Calculated properties

| Crystal | Case | Theory | Remark | Result |
|---|---|---|---|---|
| polar orthorhombic (Pca21) Hf0.5Zr0.5O2 with Mg on 6.25% of the cation sites and W on 6.25% of the cation sites | stress-free, one quasi-random Hf14Zr14Mg2W2O64 cell, single domain, axis 1 the long one and 3 along the polarization as counted from fluorite | r²SCAN+rVV10 | - | frozen-ion piezoelectric constant e33 0.62 C/m²; e33, ionic part -2.22 C/m²; clamped-ion elastic constant C33 441 GPa |
| cation-codoped polar orthorhombic ZrO2 containing Sr (3.12% of cation sites) and Nb (6.25% of cation sites) | fully relaxed, one Zr29Nb2SrO64 special quasirandom structure (SQS), single-domain, x_1 along the long axis and x_3 along P, with P referenced to fluorite | r²SCAN+rVV10 | - | frozen-ion piezoelectric constant e33 0.66 C/m²; e33, ionic part -2.37 C/m²; clamped-ion elastic constant C33 417 GPa |
| wurtzite GaN with Be on 16.7% of the cation sites and Ge on 16.7% of the cation sites | stress-free, one quasi-random Ga32Be8Ge8N48 cell, single domain | r²SCAN+rVV10 | - | frozen-ion piezoelectric constant e33 -0.82 C/m²; e33, ionic part 1.43 C/m²; clamped-ion elastic constant C33 486 GPa |
| polar orthorhombic (Pca21) ZrO2 with N on 3.12% of the anion sites and Cl on 3.12% of the anion sites | stress-free, Zr32O60N2Cl2 cell, single domain, axis 1 the long one and 3 along the polarization as counted from fluorite | r²SCAN+rVV10 | - | frozen-ion piezoelectric constant e33 0.61 C/m²; e33, ionic part -2.18 C/m²; clamped-ion elastic constant C33 409 GPa |
| polar orthorhombic (Pca21) Hf0.25Zr0.75O2 with Ti on 3.12% of the cation sites | stress-free, one quasi-random Zr24Hf7TiO64 cell, single domain, axis 1 the long one and 3 along the polarization as counted from fluorite | r²SCAN+rVV10 | - | frozen-ion piezoelectric constant e33 0.66 C/m²; e33, ionic part -2.42 C/m²; clamped-ion elastic constant C33 431 GPa |
| cation-codoped polar orthorhombic ZrO2 containing Mg (6.25% of cation sites) and W (6.25% of cation sites) | fully relaxed, one Zr28Mg2W2O64 special quasirandom structure (SQS), single-domain, x_1 along the long axis and x_3 along P, with P referenced to fluorite | r²SCAN+rVV10 | - | frozen-ion piezoelectric constant e33 0.63 C/m²; e33, ionic part -2.43 C/m²; clamped-ion elastic constant C33 428 GPa |
| cation-codoped polar orthorhombic Hf0.5Zr0.5O2 containing Sr (6.25% of cation sites) and Ta (12.5% of cation sites) | fully relaxed, one Hf13Zr13Ta4Sr2O64 special quasirandom structure (SQS), single-domain, x_1 along the long axis and x_3 along P, with P referenced to fluorite | r²SCAN+rVV10 | - | frozen-ion piezoelectric constant e33 0.60 C/m²; e33, ionic part -1.83 C/m²; clamped-ion elastic constant C33 440 GPa |
| polar orthorhombic (Pca21) ZrO2 with Ca on 6.25% of the cation sites and compensating vacancies on 3.12% of the O sites | biaxially strained (0%) (001) film, one Zr30Ca2O62 special quasi-random supercell, monodomain state, direction 1 the long axis and direction 3 the polar axis, with P measured from fluorite | r²SCAN+rVV10 | the polar phase is strongly distorted | frozen-ion piezoelectric constant e33 0.43 C/m²; e33, ionic part -0.24 C/m²; clamped-ion elastic constant C33 440 GPa |
| wurtzite ZnO with Ca on 50% of the cation sites | stress-free, one quasi-random Zn24Ca24O48 cell, single domain | r²SCAN+rVV10 | - | frozen-ion piezoelectric constant e33 -0.29 C/m²; e33, ionic part 2.64 C/m²; clamped-ion elastic constant C33 205 GPa |
| polar orthorhombic (Pca21) Hf0.25Zr0.75O2 with Sc on 12.5% of the cation sites and compensating vacancies on 3.12% of the O sites | fully relaxed, one Zr21Hf7Sc4O62 special quasirandom structure (SQS), single-domain, x_1 along the long axis and x_3 along P, with P referenced to fluorite | r²SCAN+rVV10 | functionals disagree widely | frozen-ion piezoelectric constant e33 0.51 C/m²; e33, ionic part -0.64 C/m² |
| w-Zn0.67Mg0.33O:Sr with Sr at 16.7% of cation sites | zero stress, single Zn24Mg16Sr8O48 SQS, monodomain state | r²SCAN+rVV10 | - | frozen-ion piezoelectric constant e33 -0.41 C/m²; e33, ionic part 1.85 C/m²; clamped-ion elastic constant C33 251 GPa |